{"compound": "gas-phase reaction Mo(OEt)6 + H2O → Mo(OH)(OEt)5 + EtOH", "method": "PBE0-D3(BJ)", "remark": "not checked against measurements", "reaction enthalpy at 298 K [kJ/mol]": 20.7, "reaction entropy at 298 K and 1 bar [J/(mol K)]": 43}
{"compound": "the gas-phase reaction Al(CH3CH(CH3)O)Cl2 → Al(CH3CH(CH2)O)Cl + HCl", "method": "RPBE//PBE0-D3(BJ)", "remark": "not checked against measurements", "reaction enthalpy at 298 K [kJ/mol]": 210.3}
{"compound": "gas-phase insertion TiCpCl3 + SiCl2 → Ti(SiCl3)CpCl2", "method": "r²SCAN-D4//ωB97X-D3(BJ)", "remark": "the same calculation in ωB97M-V missed its lab check on transition metals' reaction enthalpies", "reaction enthalpy at 298 K [kJ/mol]": -118.2}
{"compound": "the gas-phase reaction SiMe3(OEt) + NH3 → SiMe2(NH2)(OEt) + CH4", "method": "CCSD(T)//PBE0-D3(BJ)", "reaction enthalpy at 298 K [kJ/mol]": -67.6}
{"compound": "gas-phase reaction HiPr-amd → CH3CH(CH3)NC(CH3)NC(CH3)CH3 + H2", "system": "HiPr-amd: N,N'-diisopropylacetamidine", "method": "ωB97M-V//PBE0-D3(BJ) in PySCF", "remark": "not checked against measurements", "reaction enthalpy at 298 K [kJ/mol]": 104.8}
{"compound": "gas-phase reaction SiClF3 → SiF3 + Cl", "method": "r²SCAN+rVV10//PBE0-D3(BJ)", "reaction enthalpy at 298 K [kJ/mol]": 482.6}
{"compound": "gas-phase reaction CH3C(O)CHCCH2 → CH3CO + CH2CCH", "method": "r²SCAN+rVV10//PBE0-D3(BJ)", "remark": "not checked against measurements", "reaction enthalpy at 298 K [kJ/mol]": 302.7}
{"compound": "gas-phase silylation reaction MoCl₄ + Si₂H₆ → Mo(SiH₃)Cl₃ + SiH₃Cl", "method": "PBE0-D3(BJ)//ωB97X-D3(BJ)", "remark": "not checked against measurements", "reaction enthalpy at 298 K [kJ/mol]": -3.8}
{"compound": "gas-phase reaction SiBr2I2 → SiBr2 + I2", "method": "ωB97M-V//PBE0-D3(BJ) in PySCF", "remark": "not checked against measurements", "reaction enthalpy at 298 K [kJ/mol]": 273.4}
{"compound": "the gas-phase reaction Ti(NMe2)(OMe)3 → TiH(OMe)3 + MeN=CH2", "method": "ωB97M(2)//PBE0-D3(BJ)", "remark": "not checked against measurements", "reaction enthalpy at 298 K [kJ/mol]": 186.7}
{"compound": "the gas-phase addition WOF4 + SiH4 → WH(SiH3O)F4", "method": "ωB97M-V//ωB97X-D3(BJ)", "remark": "not checked against measurements", "reaction enthalpy at 298 K [kJ/mol]": 9.4, "Gibbs energy of reaction at 100 °C and 1 bar [kJ/mol]": 51.5, "Gibbs energy of reaction at 200 °C and 1 bar [kJ/mol]": 64.0, "Gibbs energy of reaction at 300 °C and 1 bar [kJ/mol]": 76.6, "Gibbs energy of reaction at 400 °C and 1 bar [kJ/mol]": 89.1}
{"compound": "gas-phase ligand exchange between ZrCl₄ and Zn(C₂H₅)₂ to form Zr(C₂H₅)Cl₃ and Zn(C₂H₅)Cl", "method": "CCSD(T)//ωB97X-D3(BJ)", "remark": "not checked against measurements", "reaction enthalpy at 298 K [kJ/mol]": 22.8}
{"compound": "gas-phase reaction HfI4 + H2O → HfI3(OH) + HI", "method": "r²SCAN-D4//PBE0-D3(BJ)", "remark": "not checked against measurements", "reaction enthalpy at 298 K [kJ/mol]": -5.9}
{"compound": "the gas-phase reaction CH3N(CH3)CHCHN(CH3)CH3 → 2 CH3N(CH)CH3", "method": "RPBE//PBE0-D3(BJ)", "remark": "not checked against measurements", "reaction enthalpy at 298 K [kJ/mol]": 326.8}
{"compound": "gas-phase reaction Nb(CH3)3Cl2 → Nb(CH3)3Cl + Cl", "method": "CCSD(T)//PBE0-D3(BJ)", "remark": "not checked against measurements", "reaction enthalpy at 298 K [kJ/mol]": 374.8}
{"compound": "gas-phase reaction Si(CH3)3(NHSi(CH3)3) + cyclo[NHSiH2NHSiH2] → Si(CH3)3(NHSiH2NHSiH2NHSi(CH3)3)", "system": "second reactant: a molecular model of a silazane ring of two Si; surface modeled: silicon nitride", "method": "ωB97M-V//ωB97X-D3(BJ)", "remark": "not checked against measurements; a structure keeps a stray imaginary mode", "reaction enthalpy at 298 K [kJ/mol]": -110.2, "Gibbs energy of reaction at 100 °C and 1 bar [kJ/mol]": -48.3, "Gibbs energy of reaction at 200 °C and 1 bar [kJ/mol]": -30.3, "Gibbs energy of reaction at 300 °C and 1 bar [kJ/mol]": -12.3, "Gibbs energy of reaction at 400 °C and 1 bar [kJ/mol]": 5.7}
{"compound": "gas-phase reaction SiHMe(OEt)2 + HF → SiHF(OEt)2 + CH4", "method": "r²SCAN-D4//PBE0-D3(BJ)", "reaction enthalpy at 298 K [kJ/mol]": -158.2}
{"compound": "gas-phase reaction HfCpCl3 + Si(OCH3)(OSiH3)3 → Hf(CH3O)Cl3 + Si(OSiH3)3(cyclo[CHCHCHCHCH])", "system": "second reactant: a molecular model of a methoxy group; surface modeled: silica", "method": "PW6B95-D3(BJ)//ωB97X-D3(BJ)", "remark": "not checked against measurements", "reaction enthalpy at 298 K [kJ/mol]": 103.9}
{"compound": "gas-phase reaction TaI4 → TaI3 + I", "method": "ωB97M-V//PBE0-D3(BJ)", "remark": "not checked against measurements", "reaction enthalpy at 298 K [kJ/mol]": 279.9}
{"compound": "gas-phase reaction CH3CH(CH3)NCHCHNC(CH2)CH3 → CH3C(CH2)NCHCHNH + CH3CHCH2", "method": "r²SCAN-D4//PBE0-D3(BJ)", "remark": "not checked against measurements", "reaction enthalpy at 298 K [kJ/mol]": 99.3}
{"compound": "gas-phase reaction SiH3OCH(CH3)2 → CH3C(CH3)O + SiH4", "method": "ωB97M(2)//PBE0-D3(BJ)", "remark": "not checked against measurements", "reaction enthalpy at 298 K [kJ/mol]": 130.8}
{"compound": "gas-phase reaction MoOCl₄ + CH₃OH → MoO(CH₃O)Cl₃ + HCl", "method": "CCSD(T)//ωB97X-D3(BJ)", "remark": "the same calculation in ωB97M-V missed its lab check on transition metals' reaction enthalpies", "reaction enthalpy at 298 K [kJ/mol]": -42.6}
{"compound": "the gas-phase reaction Pt(CH2CHCH2)2 → Pt(CH2CHCH2) + CH2CHCH2", "method": "optB88-vdW//PBE0-D3(BJ)", "remark": "not checked against measurements", "reaction enthalpy at 298 K [kJ/mol]": 359.5}
{"compound": "the gas-phase reaction GeEt4 → GeHEt3 + C2H4", "method": "PBE0-D3(BJ)", "remark": "not checked against measurements", "reaction enthalpy at 298 K [kJ/mol]": 129.5, "reaction entropy at 298 K and 1 bar [J/(mol K)]": 166}
{"compound": "gas-phase reaction In(tBu)3 → InH(tBu)2 + Me2C=CH2", "method": "PBE0-D3(BJ)", "remark": "not checked against measurements", "reaction enthalpy at 298 K [kJ/mol]": 78.4, "reaction entropy at 298 K and 1 bar [J/(mol K)]": 192}
{"compound": "gas-phase reaction CuI + N₂H₄ → Cu(NH₂NH) + HI", "method": "r²SCAN-D4//ωB97X-D3(BJ)", "remark": "the same calculation in ωB97M-V missed its lab check on transition metals' reaction enthalpies", "reaction enthalpy at 298 K [kJ/mol]": 157.4}
{"compound": "the gas-phase ligand exchange Al(CH3CH(CH3)O)(CH3)2 + AlCl3 → Al(CH3CH(CH3)O)(CH3)Cl + Al(CH3)Cl2", "method": "CCSD(T)//ωB97X-D3(BJ)", "remark": "not checked against measurements", "reaction enthalpy at 298 K [kJ/mol]": -26.9}
{"compound": "the gas-phase ligand exchange Pt(CH3)2(CO)2 + BH3 → PtH(CH3)(CO)2 + BH2CH3", "method": "CCSD(T)//ωB97X-D3(BJ)", "remark": "not checked against measurements", "reaction enthalpy at 298 K [kJ/mol]": -48.6}
{"compound": "gas-phase ligand exchange between SiF₄ and Al(CH₃)₃ to form SiF₃CH₃ and Al(CH₃)₂F", "method": "PW6B95-D3(BJ)//ωB97X-D3(BJ)", "remark": "not checked against measurements", "reaction enthalpy at 298 K [kJ/mol]": -73.6}
{"compound": "gas-phase reaction CH3CHCH2 → CH2CH + CH3", "method": "r²SCAN-D4//PBE0-D3(BJ)", "remark": "not checked against measurements", "reaction enthalpy at 298 K [kJ/mol]": 390.2}
{"compound": "gas-phase reaction Ru(EtCp)(dmpd) → Ru(dmpd) + EtCp", "system": "dmpd: 2,4-dimethylpentadienyl", "method": "RPBE//PBE0-D3(BJ)", "remark": "not checked against measurements", "reaction enthalpy at 298 K [kJ/mol]": 408.0}
{"compound": "gas-phase ligand exchange between PtCl₂(CO)₂ and AlH₃ to form PtHCl(CO)₂ and AlH₂Cl", "method": "CCSD(T)//ωB97X-D3(BJ)", "remark": "not checked against measurements", "reaction enthalpy at 298 K [kJ/mol]": -142.8}